Mg2PoSe (space group I-42d, #122) by r²SCAN + spin-orbit coupling -> valence spin splitting 0.00 meV, conduction spin splitting 0.00 meV
Ca3B2N4 (space group C2/m, #12) by r²SCAN + spin-orbit coupling -> valence spin splitting 0.00 meV, valence spin splitting coefficient α 0.00 eV Å, conduction spin splitting 0.00 meV, conduction spin splitting coefficient α 0.00 eV Å
C22H18Cl2N2Pd (space group P-1, #2) by r²SCAN + spin-orbit coupling -> valence spin splitting 0.00 meV, valence spin splitting coefficient α 0.00 eV Å, conduction spin splitting 0.00 meV, conduction spin splitting coefficient α 0.00 eV Å
Ag5(PO4)Se (space group P4/nmm, #129) by r²SCAN + spin-orbit coupling -> valence spin splitting 0.00 meV, valence spin splitting coefficient α 0.00 eV Å, conduction spin splitting 0.00 meV, conduction spin splitting coefficient α 0.00 eV Å